formula; space group; system; functional; result; experiment
Al2TaNbO8; Cm; under biaxial strain of -1.2% in the (010) plane; DFT-PBE; "unit-cell edge length a 12.12 angstrom; lattice parameter b 3.835 angstrom; c-axis length 6.447 angstrom; mass per unit volume 5.305 g/cc; average distance from each atom to its closest neighbor 1.867 angstrom; minimum first-shell coordination distance d_min of O 1.781 angstrom"; -
Mg2Cd4ZnSe7; R3m; +2% uniaxial strain along [0001]; DFT-PBEsol; "unit-cell edge length a 4.203 angstrom; c-axis length 74.06 angstrom; mass per unit volume 4.909 g/cc; average distance from each atom to its closest neighbor 2.575 angstrom; minimum first-shell coordination distance d_min of Zn 2.455 angstrom; longest Zn–X distance (X = first-shell neighbor) 2.533 angstrom"; -
CoCuAl5; Cm; under biaxial strain of +1% in the (010) plane; DFT-PBEsol; "unit-cell edge length a 8.860 angstrom; lattice parameter b 2.767 angstrom; c-axis length 8.112 angstrom; mass per unit volume 4.303 g/cc; average distance from each atom to its closest neighbor 2.538 angstrom; minimum first-shell coordination distance d_min of Al 2.468 angstrom"; -
CdZnCl4; C2/m; -; PBE+D3(BJ); "unit-cell edge length a 11.91 angstrom; lattice parameter b 3.693 angstrom; c-axis length 6.457 angstrom; mass per unit volume 3.807 g/cc; average distance from each atom to its closest neighbor 2.511 angstrom; ∠(a, c) of the conventional cell 100.8 degrees"; -
NiCu; Cmmm; at 12 GPa; DFT-PBE; "unit-cell edge length a 2.577 angstrom; lattice parameter b 4.069 angstrom; c-axis length 4.083 angstrom; mass per unit volume 9.483 g/cc; average distance from each atom to its closest neighbor 2.408 angstrom; minimum first-shell coordination distance d_min of Ni 2.408 angstrom"; -
CuAlAsCl; R3m; under biaxial strain of -2.4% in the (0001) plane; DFT-PBEsol; "unit-cell edge length a 3.859 angstrom; c-axis length 19.17 angstrom; mass per unit volume 4.047 g/cc; average distance from each atom to its closest neighbor 2.325 angstrom; minimum first-shell coordination distance d_min of Al 2.347 angstrom; longest Al–X distance (X = first-shell neighbor) 2.366 angstrom"; -
Cu4SiCO6; C2; -; DFT-PBE; "unit-cell edge length a 5.941 angstrom; lattice parameter b 11.37 angstrom; c-axis length 5.816 angstrom; mass per unit volume 3.647 g/cc; average distance from each atom to its closest neighbor 1.613 angstrom; ∠(a, c) of the conventional cell 115.3 degrees"; -
Hf2TaGeO8; Pmm2; at 6 GPa; DFT-PBEsol; "unit-cell edge length a 3.489 angstrom; lattice parameter b 3.486 angstrom; c-axis length 10.20 angstrom; mass per unit volume 9.887 g/cc; average distance from each atom to its closest neighbor 2.000 angstrom; minimum first-shell coordination distance d_min of O 1.936 angstrom"; -
SnSSe; Cc; +1.6% strain applied along the [010] axis; DFT (r2SCAN); "unit-cell edge length a 8.519 angstrom; lattice parameter b 8.668 angstrom; c-axis length 6.507 angstrom; mass per unit volume 4.104 g/cc; average distance from each atom to its closest neighbor 2.457 angstrom; minimum first-shell coordination distance d_min of Se 2.539 angstrom"; -
K2TaNbO6; P4/mmm; under 10 GPa; DFT-PBE; "unit-cell edge length a 3.962 angstrom; c-axis length 7.923 angstrom; mass per unit volume 5.983 g/cc; average distance from each atom to its closest neighbor 2.142 angstrom; minimum first-shell coordination distance d_min of K 2.794 angstrom; longest K–X distance (X = first-shell neighbor) 2.809 angstrom"; -
Ni7Zn5C3; Pmma; -; DFT-PBE; "unit-cell edge length a 10.20 angstrom; lattice parameter b 2.667 angstrom; c-axis length 11.94 angstrom"; -
TaNbO5; Pmn21; -1.5% strain applied along the [001] axis; DFT (r2SCAN); "unit-cell edge length a 3.860 angstrom; lattice parameter b 3.933 angstrom; c-axis length 12.79 angstrom; mass per unit volume 6.053 g/cc; average distance from each atom to its closest neighbor 1.872 angstrom; minimum first-shell coordination distance d_min of O 1.783 angstrom"; -
L10 NiFe; P4/mmm; +1% strain applied along the [001] axis; DFT-PBEsol; "unit-cell edge length a 2.464 angstrom; c-axis length 3.560 angstrom; mass per unit volume 8.804 g/cc; average distance from each atom to its closest neighbor 2.464 angstrom; minimum first-shell coordination distance d_min of Ni 2.464 angstrom; longest Ni–X distance (X = first-shell neighbor) 2.490 angstrom"; unstrained NiFe (tetrataenite, P4/mmm): a = 2.533, c = 3.582 Å (X-ray diffraction), density 8.275 g/cm³ (calculated from cell)
YTlBr4; Cmmm; +1.5% strain applied along the [001] axis; DFT-PBEsol; "unit-cell edge length a 10.16 angstrom; lattice parameter b 10.41 angstrom; c-axis length 4.288 angstrom; mass per unit volume 4.490 g/cc; average distance from each atom to its closest neighbor 2.835 angstrom; minimum first-shell coordination distance d_min of Br 2.717 angstrom"; -
BiSb3Se2Te4; R3m; -; PBE+D3(BJ); "unit-cell edge length a 4.223 angstrom; c-axis length 58.36 angstrom; mass per unit volume 6.867 g/cc; average distance from each atom to its closest neighbor 2.974 angstrom"; -
InGa2AlO6; R3; under biaxial strain of -1.5% in the (0001) plane; DFT-PBE; "unit-cell edge length a 5.066 angstrom; c-axis length 13.80 angstrom; mass per unit volume 6.127 g/cc; average distance from each atom to its closest neighbor 1.938 angstrom; minimum first-shell coordination distance d_min of In 2.086 angstrom; longest In–X distance (X = first-shell neighbor) 2.279 angstrom"; -
Hg2Zn5S6Se; R3m; under biaxial strain of -1.5% in the (0001) plane; DFT-PBE; "unit-cell edge length a 3.905 angstrom; c-axis length 69.89 angstrom; mass per unit volume 5.394 g/cc; average distance from each atom to its closest neighbor 2.390 angstrom; minimum first-shell coordination distance d_min of Hg 2.526 angstrom; longest Hg–X distance (X = first-shell neighbor) 2.638 angstrom"; -
SiO2; C2/c; -; DFT-PBEsol; "unit-cell edge length a 8.919 angstrom; lattice parameter b 4.973 angstrom; c-axis length 8.890 angstrom; mass per unit volume 2.183 g/cc; average distance from each atom to its closest neighbor 1.615 angstrom; ∠(a, c) of the conventional cell 112.0 degrees"; SiO2 (amorphous, fused quartz): density 2200 kg/m³ (298 K)
LiGaSiO4; C2/m; at 4 GPa; DFT-PBEsol; "unit-cell edge length a 9.765 angstrom; lattice parameter b 5.573 angstrom; c-axis length 4.731 angstrom; mass per unit volume 4.353 g/cc; average distance from each atom to its closest neighbor 1.729 angstrom; minimum first-shell coordination distance d_min of O 1.610 angstrom"; -
β-CsPbI3; -; under biaxial strain of +1% in the (001) plane; DFT-PBE; "unit-cell edge length a 8.927 angstrom; c-axis length 6.479 angstrom; mass per unit volume 4.636 g/cc; average distance from each atom to its closest neighbor 3.400 angstrom; minimum first-shell coordination distance d_min of I 3.240 angstrom; longest I–X distance (X = first-shell neighbor) 3.249 angstrom"; unstrained CsPbI3 (β, tetragonal perovskite, P4/mbm): a = 8.827, c = 6.299 Å (high-temperature phase)
Mo4GaS8; F-43m; -; DFT-PBEsol; "unit-cell edge length a 9.678 angstrom; mass per unit volume 5.202 g/cc; average distance from each atom to its closest neighbor 2.322 angstrom"; a = 9.73 Å (single crystal, X-ray diffraction)
LiCo2C2O7; Cc; -; PBE+U; "unit-cell edge length a 4.812 angstrom; lattice parameter b 8.337 angstrom; c-axis length 15.50 angstrom; ∠(a, c) of the conventional cell 92.40 degrees"; -
Al3B5As8; Pm; under 2 GPa; rev-vdW-DF2; "unit-cell edge length a 8.402 angstrom; lattice parameter b 3.464 angstrom; c-axis length 9.074 angstrom; mass per unit volume 4.622 g/cc; average distance from each atom to its closest neighbor 2.070 angstrom; minimum first-shell coordination distance d_min of B 1.722 angstrom"; -
HfGeTi2O8; Pmm2; -3% biaxial strain in the (001) plane; r2SCAN+rVV10; "unit-cell edge length a 3.003 angstrom; lattice parameter b 3.572 angstrom; mass per unit volume 6.056 g/cc; average distance from each atom to its closest neighbor 1.862 angstrom; minimum first-shell coordination distance d_min of Ti 1.810 angstrom; longest Ti–X distance (X = first-shell neighbor) 1.917 angstrom"; -